Relaxed structures from a DFT study of Te on Ge's site at the 90° Shockley partial in Ge (Fd-3m)

They can include metastable forms and reference structures, such as a clean host or a free molecule. Learned potentials proposed many of the starting structures, and made any amorphous part.

The defect in the dipole's cell (Ge575Te, charge +2), relaxed in r2SCAN:
576
Lattice="19.6782 -19.7375 0.0104 21.9969 19.7375 -0.0297 0 0 16.0607" pbc="T T T"
Ge 20.506 -16.854 0.013
Ge 22.787 -16.017 0.012
Ge 15.738 -13.563 0.01
Ge 22.695 -13.56 0.01
Ge 18.056 -12.737 0.013
Ge 24.974 -12.696 0.008
Ge 11.008 -10.293 0.014
Ge 18.02 -10.271 0.01
Ge 24.945 -10.254 0.006
Ge 20.342 -9.454 0.009
Ge 20.365 -6.993 0.011
Ge 27.265 -7.001 0.004
Ge 15.73 -6.16 0.004
Ge 22.69 -6.173 0.01
Ge 29.576 -6.219 0.024
Ge 8.614 -6.141 0.008
Ge 15.829 -3.691 0.005
Ge 22.776 -3.714 0.013
Ge 3.832 -2.875 0.018
Ge 18.201 -2.88 0.006
Ge 25.106 -2.895 0.025
Ge 18.511 -0.428 0.013
Ge 1.131 0.417 0.027
Ge 20.842 0.423 -0.002
Ge 35.532 2.823 0
Ge 7.672 2.918 -0.005
Ge 21.141 2.874 0.005
Ge 14.355 3.019 0.018
Ge 30.629 3.585 0.041
Ge 23.484 3.713 0.007
Ge 37.835 3.71 -0.008
Ge 16.657 3.764 0.006
Ge 30.65 6.095 0.011
Ge 16.72 6.2 0.008
Ge 23.605 6.173 0.001
Ge 33.002 6.937 -0.013
Ge 19.024 7.008 0
Ge 25.945 6.984 0.004
Ge 12.162 9.454 -0.012
Ge 19.049 9.455 0.001
Ge 25.983 9.453 -0.002
Ge 14.462 10.245 0.023
Ge 21.351 10.284 -0.007
Ge 28.317 10.264 0.008
Ge 21.318 12.74 -0.011
Ge 28.292 12.743 -0.006
Ge 16.728 13.503 -0.018
Ge 23.622 13.567 -0.013
Ge 23.527 16.026 -0.016
Ge 18.905 16.835 -0.019
Ge 29.644 -3.77 0.082
Ge 31.945 -2.998 0.142
Ge 3.497 -0.412 0.079
Ge 7.949 0.45 0.071
Ge 27.701 0.453 0.086
Ge 14.444 12.676 0.058
Ge 13.923 0.642 0.278
Ge 32.486 -0.657 0.666
Ge 11.603 0.649 1.306
Ge 34.798 -0.634 1.716
Ge 11.041 3.001 1.843
Ge 12.199 -6.082 1.943
Ge 12.232 -3.577 1.875
Ge 8.715 7.064 1.939
Ge 17.052 -16.852 2.018
Ge 19.345 -16.013 2.022
Ge 19.236 -13.556 2.017
Ge 26.123 -13.528 2
Ge 14.509 -12.793 2.017
Ge 21.539 -12.732 2.015
Ge 14.502 -10.296 2.01
Ge 21.501 -10.276 2.014
Ge 28.376 -10.252 1.986
Ge 16.841 -9.464 2.02
Ge 30.691 -9.504 2.004
Ge 9.841 -9.434 2.024
Ge 23.804 -9.444 2.016
Ge 30.691 -7.086 2.018
Ge 16.871 -6.985 2.024
Ge 23.827 -6.993 2.017
Ge 9.845 -6.924 2.011
Ge 19.216 -6.174 2.021
Ge 26.138 -6.18 2.012
Ge 5.036 -3.686 2.032
Ge 19.314 -3.707 2.027
Ge 26.225 -3.727 2.024
Ge 35.231 -3.021 2.004
Ge 21.66 -2.878 2.023
Ge 7.357 -2.825 2.042
Ge 14.676 -2.816 1.99
Ge 28.807 -0.463 2.024
Ge 21.921 -0.422 2.013
Ge 17.486 0.424 2.044
Ge 24.276 0.431 2.002
Ge 39.377 0.423 1.98
Ge 4.264 2.887 2.014
Ge 17.713 2.88 2.018
Ge 24.633 2.878 2.008
Ge 34.183 3.538 1.996
Ge 20.033 3.709 2.016
Ge 27.024 3.67 2.024
Ge 6.508 3.768 1.98
Ge 13.27 3.897 1.999
Ge 34.163 6.059 1.991
Ge 20.143 6.165 2.009
Ge 27.124 6.152 2.004
Ge 13.298 6.302 2.012
Ge 29.492 6.926 2.038
Ge 15.608 7.03 2.016
Ge 22.461 7 2.008
Ge 29.509 9.432 2.012
Ge 15.615 9.457 2.026
Ge 22.499 9.461 2.004
Ge 17.906 10.278 2.008
Ge 24.82 10.285 2.002
Ge 17.872 12.721 2.005
Ge 24.797 12.751 1.999
Ge 20.157 13.555 1.998
Ge 27.117 13.583 2.001
Ge 20.059 16.005 1.988
Ge 22.336 16.848 1.989
Ge 22.023 19.31 1.998
Ge 32.977 -6.291 2.099
Ge 28.533 -2.922 2.066
Ge 15.174 -0.385 2.088
Ge 4.67 0.436 2.086
Ge 31.722 2.769 2.114
Ge 32.971 -3.869 2.157
Ge 7.084 -0.354 2.196
Ge 31.106 0.361 2.398
Ge 11.739 -0.356 3.61
Ge 35.776 0.357 3.812
Ge 11.13 -2.764 3.911
Ge 38.187 -0.439 3.926
Ge 9.885 3.853 3.863
Ge 9.871 6.276 3.923
Ge 20.515 -16.85 4.029
Ge 22.793 -16.01 4.031
Ge 15.731 -13.581 4.019
Ge 22.69 -13.56 4.024
Ge 18.051 -12.749 4.022
Ge 24.977 -12.731 4.018
Ge 11.008 -10.299 4.026
Ge 18.021 -10.283 4.022
Ge 24.937 -10.287 4.018
Ge 20.343 -9.462 4.021
Ge 27.23 -9.472 4.001
Ge 13.337 -9.427 4.008
Ge 20.372 -7.001 4.022
Ge 27.233 -7.045 4.016
Ge 13.35 -6.923 3.986
Ge 29.542 -6.315 4.016
Ge 22.692 -6.17 4.022
Ge 8.684 -6.053 4.03
Ge 15.712 -6.131 4.029
Ge 29.577 -3.91 4.039
Ge 36.344 -3.775 4.038
Ge 22.791 -3.713 4.022
Ge 15.783 -3.65 4.038
Ge 8.671 -3.532 4.022
Ge 3.803 -2.886 4.029
Ge 18.176 -2.865 4.037
Ge 25.112 -2.887 4.022
Ge 3.478 -0.422 4.035
Ge 25.34 -0.43 4.008
Ge 1.152 0.426 4.007
Ge 27.65 0.394 3.988
Ge 28.166 2.822 4.047
Ge 35.496 2.826 3.974
Ge 14.291 2.908 3.984
Ge 21.152 2.876 4.022
Ge 7.62 3.017 4.014
Ge 16.602 3.71 4.021
Ge 23.497 3.711 4.02
Ge 37.817 3.689 3.985
Ge 16.698 6.162 4.021
Ge 23.616 6.177 4.012
Ge 33.002 6.929 4.009
Ge 19.006 6.983 4.015
Ge 25.959 6.991 4.011
Ge 12.159 7.068 4.016
Ge 19.039 9.434 4.011
Ge 12.155 9.487 4.024
Ge 26.002 9.471 4.005
Ge 14.468 10.238 4.04
Ge 21.34 10.272 4.012
Ge 28.342 10.299 4.011
Ge 21.31 12.729 4.006
Ge 28.34 12.796 4.003
Ge 16.724 13.521 4.021
Ge 23.611 13.555 4.004
Ge 23.508 16.012 3.996
Ge 18.909 16.848 3.993
Ge 18.483 -0.411 4.097
Ge 14.033 0.447 4.067
Ge 20.849 0.423 4.057
Ge 30.611 3.582 4.145
Ge 30.648 6.088 4.078
Ge 14.457 12.659 4.072
Ge 31.805 -3.01 4.169
Ge 8.049 0.629 4.3
Ge 31.247 -0.657 4.7
Ge 10.358 0.64 5.343
Ge 28.937 -0.648 5.765
Ge 34.914 -0.453 5.933
Ge 39.355 0.412 5.935
Ge 10.919 2.982 5.872
Ge 17.023 -16.863 6.028
Ge 19.325 -16.027 6.034
Ge 19.225 -13.567 6.034
Ge 26.122 -13.512 6.04
Ge 14.559 -12.738 6.025
Ge 21.529 -12.743 6.033
Ge 14.529 -10.26 6.013
Ge 21.491 -10.287 6.032
Ge 28.384 -10.262 6.003
Ge 23.795 -9.461 6.025
Ge 30.684 -9.467 6.038
Ge 9.84 -9.439 6.035
Ge 16.862 -9.446 6.026
Ge 16.889 -6.977 6.025
Ge 23.813 -7.013 6.029
Ge 30.683 -7.046 6.045
Ge 9.844 -6.934 6.033
Ge 19.231 -6.168 6.028
Ge 26.119 -6.208 6.021
Ge 12.193 -6.089 6.01
Ge 26.181 -3.772 6.027
Ge 5.018 -3.708 6.026
Ge 19.336 -3.707 6.029
Ge 12.219 -3.587 5.986
Ge 28.483 -3.023 6.012
Ge 21.683 -2.874 6.03
Ge 35.179 -2.921 6.02
Ge 7.319 -2.821 6.019
Ge 21.977 -0.422 6.046
Ge 24.31 0.43 6.033
Ge 4.27 2.9 6.028
Ge 17.698 2.873 6.033
Ge 24.63 2.881 6.028
Ge 13.229 3.742 6
Ge 20.027 3.701 6.027
Ge 27.001 3.696 6.027
Ge 34.323 3.672 6.018
Ge 6.52 3.792 6.043
Ge 34.236 6.148 6.01
Ge 13.265 6.187 6.008
Ge 20.139 6.162 6.023
Ge 27.111 6.166 6.024
Ge 8.731 7.043 5.958
Ge 15.573 6.983 6.028
Ge 22.462 6.989 6.021
Ge 29.465 6.972 6.048
Ge 15.598 9.421 6.04
Ge 22.499 9.451 6.017
Ge 29.499 9.459 6.027
Ge 17.897 10.245 6.018
Ge 24.82 10.27 6.015
Ge 17.876 12.687 6.011
Ge 24.792 12.738 6.009
Ge 20.153 13.556 6.011
Ge 27.11 13.563 6.01
Ge 20.066 16.013 6.004
Ge 22.345 16.853 6.004
Ge 22.043 19.319 5.978
Ge 32.982 -6.275 6.081
Ge 32.965 -3.854 6.123
Ge 14.63 -2.815 6.071
Ge 6.803 -0.384 6.128
Ge 4.501 0.433 6.066
Ge 17.312 0.43 6.107
Ge 32 2.807 6.126
Ge 14.887 -0.347 6.208
Ge 32.638 0.396 6.387
Ge 10.227 -0.389 7.621
Ge 10.851 -2.801 7.917
Ge 27.947 0.356 7.851
Ge 36.051 0.384 7.913
Ge 9.887 3.841 7.913
Ge 20.506 -16.855 8.043
Ge 22.787 -16.017 8.043
Ge 15.739 -13.561 8.039
Ge 22.695 -13.56 8.04
Ge 18.058 -12.735 8.043
Ge 24.973 -12.696 8.038
Ge 11.011 -10.289 8.044
Ge 18.022 -10.268 8.04
Ge 24.946 -10.254 8.035
Ge 13.348 -9.451 8.023
Ge 20.345 -9.451 8.039
Ge 27.247 -9.44 8.01
Ge 13.378 -6.963 8.001
Ge 20.372 -6.988 8.041
Ge 27.268 -7 8.025
Ge 15.732 -6.158 8.034
Ge 22.697 -6.166 8.037
Ge 29.575 -6.203 8.048
Ge 8.614 -6.141 8.038
Ge 29.618 -3.759 8.049
Ge 36.337 -3.801 7.997
Ge 8.529 -3.665 8.028
Ge 15.831 -3.689 8.036
Ge 22.8 -3.704 8.04
Ge 3.832 -2.876 8.049
Ge 18.203 -2.879 8.037
Ge 25.131 -2.876 8.027
Ge 18.518 -0.427 8.048
Ge 25.521 -0.433 7.97
Ge 38.352 -0.436 7.979
Ge 20.853 0.421 8.031
Ge 28.215 2.823 7.986
Ge 35.536 2.822 8.022
Ge 7.671 2.918 8.026
Ge 21.146 2.873 8.037
Ge 14.353 3.02 8.049
Ge 23.491 3.709 8.033
Ge 37.836 3.711 8.021
Ge 16.655 3.765 8.037
Ge 30.655 6.103 8.036
Ge 16.719 6.2 8.037
Ge 23.607 6.17 8.032
Ge 9.863 6.262 7.967
Ge 33.005 6.943 8.014
Ge 12.162 7.034 8.011
Ge 19.023 7.008 8.031
Ge 25.947 6.982 8.031
Ge 12.16 9.455 8.017
Ge 19.048 9.455 8.03
Ge 25.984 9.451 8.028
Ge 14.463 10.24 8.047
Ge 21.35 10.284 8.024
Ge 28.317 10.265 8.037
Ge 21.319 12.741 8.019
Ge 28.292 12.743 8.024
Ge 16.728 13.502 8.009
Ge 23.622 13.567 8.018
Ge 23.527 16.027 8.014
Ge 18.905 16.835 8.008
Ge 3.497 -0.412 8.11
Ge 1.131 0.417 8.058
Ge 7.949 0.45 8.102
Ge 30.625 3.603 8.051
Ge 14.446 12.669 8.069
Ge 31.926 -2.999 8.161
Ge 13.92 0.643 8.309
Ge 32.51 -0.659 8.642
Ge 11.6 0.649 9.337
Ge 34.8 -0.637 9.735
Ge 12.232 -3.576 9.906
Ge 11.04 3.001 9.873
Ge 17.051 -16.852 10.048
Ge 19.237 -13.556 10.047
Ge 26.123 -13.527 10.03
Ge 14.513 -12.789 10.046
Ge 21.539 -12.731 10.046
Ge 14.504 -10.293 10.04
Ge 21.503 -10.274 10.043
Ge 28.375 -10.251 10.015
Ge 16.844 -9.462 10.05
Ge 30.689 -9.504 10.035
Ge 23.806 -9.441 10.045
Ge 30.689 -7.085 10.035
Ge 23.831 -6.99 10.043
Ge 9.845 -6.923 10.041
Ge 26.144 -6.176 10.034
Ge 12.199 -6.081 9.973
Ge 26.233 -3.723 10.031
Ge 35.241 -3.023 10.025
Ge 21.671 -2.875 10.043
Ge 14.675 -2.816 10.02
Ge 28.84 -0.461 9.976
Ge 21.962 -0.421 10.032
Ge 24.34 0.417 9.974
Ge 39.376 0.422 10.008
Ge 4.264 2.887 10.044
Ge 17.713 2.881 10.049
Ge 24.65 2.87 10.029
Ge 34.195 3.545 10.019
Ge 20.033 3.709 10.044
Ge 27.042 3.662 10.008
Ge 6.508 3.768 10.011
Ge 13.268 3.897 10.03
Ge 27.129 6.145 10.027
Ge 34.167 6.065 10.017
Ge 20.143 6.166 10.039
Ge 13.298 6.302 10.042
Ge 15.607 7.031 10.046
Ge 22.461 7 10.036
Ge 8.714 7.064 9.97
Ge 29.51 9.434 10.042
Ge 22.499 9.461 10.034
Ge 17.905 10.278 10.038
Ge 24.82 10.284 10.032
Ge 17.871 12.721 10.032
Ge 24.797 12.751 10.029
Ge 20.157 13.555 10.028
Ge 27.117 13.583 10.032
Ge 20.059 16.005 10.016
Ge 22.335 16.848 10.019
Ge 22.023 19.31 10.028
Ge 19.344 -16.012 10.052
Ge 9.842 -9.432 10.053
Ge 16.874 -6.982 10.054
Ge 32.984 -6.32 10.116
Ge 19.22 -6.171 10.05
Ge 32.993 -3.906 10.132
Ge 5.035 -3.686 10.063
Ge 19.322 -3.704 10.055
Ge 28.546 -2.916 10.06
Ge 7.357 -2.825 10.073
Ge 15.172 -0.385 10.118
Ge 4.67 0.436 10.117
Ge 17.484 0.425 10.072
Ge 31.733 2.799 10.119
Ge 29.494 6.929 10.062
Ge 15.615 9.457 10.054
Ge 7.084 -0.354 10.227
Ge 31.136 0.389 10.338
Ge 11.738 -0.357 11.64
Ge 35.77 0.355 11.838
Ge 11.129 -2.764 11.941
Ge 27.608 0.472 11.858
Ge 9.885 3.853 11.894
Ge 15.73 -13.581 12.049
Ge 24.979 -12.727 12.048
Ge 24.94 -10.282 12.047
Ge 27.234 -9.466 12.032
Ge 13.338 -9.426 12.038
Ge 27.237 -7.034 12.041
Ge 13.351 -6.921 12.016
Ge 29.554 -6.315 12.047
Ge 22.694 -6.171 12.05
Ge 29.602 -3.898 12.024
Ge 22.787 -3.714 12.049
Ge 25.114 -2.896 12.03
Ge 25.322 -0.442 12.037
Ge 38.185 -0.439 11.955
Ge 1.151 0.427 12.038
Ge 35.493 2.825 12.003
Ge 14.29 2.908 12.014
Ge 21.155 2.875 12.048
Ge 7.619 3.017 12.045
Ge 23.501 3.709 12.034
Ge 37.816 3.688 12.016
Ge 23.617 6.176 12.038
Ge 9.871 6.276 11.953
Ge 33.007 6.932 12.038
Ge 19.006 6.984 12.044
Ge 25.962 6.989 12.032
Ge 12.159 7.067 12.047
Ge 19.038 9.435 12.041
Ge 26.002 9.468 12.034
Ge 21.339 10.272 12.042
Ge 28.341 10.299 12.041
Ge 21.309 12.729 12.037
Ge 28.339 12.796 12.034
Ge 23.61 13.555 12.034
Ge 23.506 16.012 12.027
Ge 18.91 16.847 12.022
Ge 20.515 -16.849 12.059
Ge 22.794 -16.008 12.061
Ge 22.692 -13.557 12.054
Ge 18.051 -12.749 12.053
Ge 11.009 -10.296 12.056
Ge 18.021 -10.283 12.052
Ge 20.344 -9.462 12.051
Ge 20.373 -7.001 12.052
Ge 8.684 -6.053 12.06
Ge 15.713 -6.13 12.058
Ge 36.346 -3.778 12.064
Ge 15.784 -3.649 12.067
Ge 8.67 -3.532 12.053
Ge 3.802 -2.886 12.06
Ge 18.178 -2.864 12.062
Ge 3.477 -0.422 12.066
Ge 18.489 -0.411 12.119
Ge 14.031 0.447 12.096
Ge 20.858 0.421 12.066
Ge 28.177 2.88 12.069
Ge 16.602 3.711 12.051
Ge 30.651 6.098 12.105
Ge 16.697 6.164 12.052
Ge 12.155 9.486 12.053
Ge 14.47 10.234 12.071
Ge 14.46 12.654 12.101
Ge 16.726 13.518 12.05
Ge 31.869 -3.078 12.171
Ge 30.63 3.592 12.164
Ge 8.049 0.629 12.33
Ge 31.569 -0.681 12.537
Ge 10.358 0.64 13.373
Te 29.023 -0.557 13.876
Ge 10.92 2.981 13.902
Ge 14.527 -10.262 14.044
Ge 28.385 -10.261 14.034
Ge 12.193 -6.09 14.04
Ge 12.219 -3.587 14.016
Ge 7.319 -2.821 14.049
Ge 34.927 -0.459 13.969
Ge 24.284 0.444 14.05
Ge 39.352 0.412 13.965
Ge 13.229 3.741 14.03
Ge 34.233 6.145 14.042
Ge 13.266 6.186 14.038
Ge 8.731 7.044 13.988
Ge 22.462 6.989 14.048
Ge 22.499 9.451 14.046
Ge 17.897 10.245 14.05
Ge 24.82 10.27 14.044
Ge 17.875 12.687 14.044
Ge 24.791 12.737 14.038
Ge 20.152 13.556 14.042
Ge 27.109 13.563 14.04
Ge 20.063 16.013 14.036
Ge 22.343 16.853 14.035
Ge 22.041 19.319 14.008
Ge 17.021 -16.862 14.059
Ge 19.324 -16.026 14.064
Ge 19.226 -13.566 14.064
Ge 26.122 -13.511 14.07
Ge 14.557 -12.741 14.056
Ge 21.531 -12.741 14.063
Ge 21.492 -10.284 14.062
Ge 23.798 -9.458 14.055
Ge 30.685 -9.47 14.069
Ge 9.84 -9.44 14.066
Ge 16.861 -9.448 14.057
Ge 16.887 -6.979 14.054
Ge 23.812 -7.009 14.06
Ge 30.689 -7.048 14.079
Ge 9.844 -6.934 14.064
Ge 32.99 -6.289 14.118
Ge 19.229 -6.17 14.058
Ge 26.126 -6.209 14.055
Ge 26.143 -3.761 14.06
Ge 5.018 -3.708 14.056
Ge 19.332 -3.709 14.057
Ge 28.504 -3.175 14.065
Ge 21.678 -2.875 14.058
Ge 35.191 -2.927 14.053
Ge 14.63 -2.815 14.1
Ge 21.958 -0.423 14.066
Ge 4.502 0.434 14.096
Ge 17.313 0.43 14.13
Ge 4.27 2.901 14.058
Ge 17.699 2.873 14.061
Ge 24.618 2.892 14.056
Ge 20.029 3.701 14.053
Ge 26.986 3.706 14.055
Ge 34.323 3.667 14.051
Ge 6.52 3.792 14.073
Ge 20.14 6.162 14.052
Ge 27.109 6.176 14.053
Ge 15.573 6.985 14.06
Ge 29.467 6.969 14.081
Ge 15.598 9.424 14.075
Ge 29.5 9.459 14.058
Ge 32.983 -3.87 14.171
Ge 6.804 -0.383 14.159
Ge 14.888 -0.347 14.236
Ge 31.99 2.807 14.155
Ge 32.649 0.401 14.454
Ge 10.228 -0.389 15.651
Ge 10.852 -2.801 15.947
Ge 9.888 3.84 15.943
Ge 27.247 -9.441 16.042
Ge 13.376 -6.965 16.031
Ge 36.336 -3.8 16.04
Ge 25.371 -0.446 16.034
Ge 38.352 -0.436 16.011
Ge 36.05 0.385 15.955
Ge 28.19 2.879 16.036
Ge 9.864 6.262 15.998
Ge 12.163 7.033 16.041
Ge 13.346 -9.454 16.054
Ge 8.529 -3.665 16.058
